Calculated properties

crystal  symmetry  system  theory  result
Zr₃Sn₂CGe₄  Imm2  -  PBEsol  DOS within ~0.2 eV of E_F 0.339 states/eV per atom
MoS  P6₃/mmc  -  MS2  DOS within ~0.2 eV of E_F 0.964 states/eV per atom; Fermi velocity averaged over the Fermi surface 4.162 10⁵ m/s
NbSeTe  -  nanosheet, on the lattice of MoSeTe  LDA  DOS within ~0.2 eV of E_F 1.536 states/eV per atom
GeC  Pm  -  r2SCAN  DOS within ~0.2 eV of E_F 0.213 states/eV per atom
KGeAsCl2  P-6m2  -  r2SCAN  DOS within ~0.2 eV of E_F 1.149 states/eV per atom
CCr₂  P3̄m1  -  r2SCAN  DOS within ~0.2 eV of E_F 0.720 states/eV per atom; Fermi velocity averaged over the Fermi surface 3.824 10⁵ m/s
Sn₂InAg₅  Pmm2  -  r2SCAN  DOS within ~0.2 eV of E_F 0.258 states/eV per atom
RhK₂F₆  P3̄m1  -  PBEsol  DOS within ~0.2 eV of E_F 0.786 states/eV per atom; spin polarization around the Fermi energy -97.68 %; maximum atom-resolved spin moment 0.527 Bohr magnetons
GaAuSe₂  P3m1  -  r2SCAN  DOS within ~0.2 eV of E_F 0.234 states/eV per atom
Co₃Rh₃WNb  P4̄m2  -  PBE  DOS within ~0.2 eV of E_F 0.816 states/eV per atom; spin polarization around the Fermi energy 9.73 %; maximum atom-resolved spin moment 0.326 Bohr magnetons
ordered Ti₀.₅Hf₀.₅  Pmm2  -  optB88-vdW  DOS within ~0.2 eV of E_F 0.893 states/eV per atom
ZnCoO₂  R3̄m  started as C2/m  PW91  DOS within ~0.2 eV of E_F 0.722 states/eV per atom; Fermi velocity averaged over the Fermi surface 1.220 10⁵ m/s; spin polarization around the Fermi energy -99.86 %; maximum atom-resolved spin moment 2.548 Bohr magnetons